DFT results

Q: What does SevenNet-0 (machine-learned potential) give for Sn2Pb2Te3S [P4/mmm, tetragonal] (remark: doubtful: the cell and its end members may not have kept one structure)?
A: The energy of mixing from PbSnS2 and PbSnTe2 in the P4/mmm structure is 61.54 meV/atom.

Task: estimate the PBEsol result for Sn2Pb2TeS3 [P4/mmm, tetragonal] (remark: doubtful: the cell and its end members may not have kept one structure).
Answer: energy of mixing from PbSnS2 and PbSnTe2 in the P4/mmm structure 81.17 meV/atom